Calculated properties

| Crystal | System | Functional | Remark | Quadrupole coupling C_Q of ⁷¹Ga [MHz] | Field-gradient asymmetry η |
|---|---|---|---|---|---|
| low-density amorphous structure of InGaZnO4 at 5.24 grams per cubic centimetre | Ga atom (bonded to 5 O; to 4 O without the defect; 2.96 Å from the defect) at interstitial H (charge -1; as a hydroxyl; nearest metals Zn at 2.7 Å, In at 2.7 Å, Ga at 3.0 Å, Ga at 3.1 Å and In at 3.2 Å) | r2SCAN | such values missed their lab check; a learned potential made the glass; metals trap two of the electrons, and in HSE06 such forms are almost never as stable as charge +1; includes a lasting rearrangement of the glass; the sign means little, as η is near 1 | 15.9 | 0.97 |